- CaGa2Pt2Sc (P-3m1), (11-20)-oriented surface, 4.4 Å thick layer: GGA-PBEsol E_vac − E_F 3.96 eV
- hexacyanocobaltic acid (CoC6N6H3) (P-31m): r²SCAN a 6.405 Å, c-axis length 5.600 Å; vs expt.: a = 6.43, c = 5.7 Å (trigonal)
- BaLa2Zn3 (P4/mmm), (101) surface, 14.3 Å film: r²SCAN nearest-neighbor distance averaged over all atoms 3.119 Å, film thickness measured between the outermost atomic centers 12.75 Å, smallest interatomic separation 2.681 Å
- Ti2FeRh5B2 (P4/mbm), neutral Ti vacancy, 40-atom cell: r2SCAN+rVV10 (remark: doubtful) spin polarisation in the vicinity of the Fermi level -6.14 %, net magnetic moment of the simulation cell (spin only) 20.6 μ_B
- Y5Ir2Ga (Fmmm): HSE electronic DOS in a window of about ±0.4 eV centered on the Fermi energy 0.773 states/eV per atom
- Ag3BaIn, film with its surfaces parallel to the (100) planes, film thickness ~8 Å: GGA-PBEsol E_vac − E_F 3.61 eV
- CuGeZr (Pnma), (001)-oriented surface, 14.6 Å thick layer: r2SCAN+SOC (remark: doubtful: it includes the strain energy of another functional's geometry) surface energy γ 2.15 J m⁻²
- lutetium pyrosilicate (Lu2Si2O7) (C2/m), Nb_Si, 1-in-6 replacement: r2SCAN+rVV10 net magnetic moment of the simulation cell (spin only) 1 μ_B, maximum atom-resolved spin moment 0.454 μ_B
- LaNiGe2 (Cmcm), (001) surface, 4.2 Å film: r2SCAN+rVV10 electronic DOS in a window of about ±0.2 eV centered on the Fermi energy 0.738 states/eV per atom
- ordered In0.5Ga0.5Se0.75Te0.25 (Pm): r2SCAN+D3(BJ) mean atomic volume 28.6 Å3/atom
- Ca4Cu3AgCo2O4S4 (C222): BEEF-vdW calculated VBM–CBM gap 0.00 eV
- Ga2ScY2 (P4/mbm): HSEsol electronic DOS in a window of about ±0.4 eV centered on the Fermi energy 0.669 states/eV per atom
- Ge4La4PbSn (P4/m): HSE calculated VBM–CBM gap 0.00 eV
- Al3Au2Hf3Ir (P31m), neutral Ir_Al, 27-atom supercell: r²SCAN electronic DOS in a window of about ±0.4 eV centered on the Fermi energy 0.543 states/eV per atom
- TiPdGe (P-6m2), (11-20) surface, 10.6 Å film: LDA (remark: doubtful: it includes the strain energy of another functional's geometry) surface energy γ 2.02 J m⁻²
- CuNiSn2 (P-3m1), Pb_Sn, 1-in-18 replacement: r2SCAN+SOC (remark: doubtful: it includes the strain energy of another functional's geometry) substitution energy E_sub 0.54 eV